Calculated properties

## Fe3NiZnB4 (Imm2)
r²SCAN results
magnetic moment per atom: 0.62 μB per atom